Compound, Symmetry, Case, Theory, Average volume per atom [A^3/atom]
GaAl2N3, #8, -0.75% biaxial strain in the (010) plane, GGA-PBEsol, 11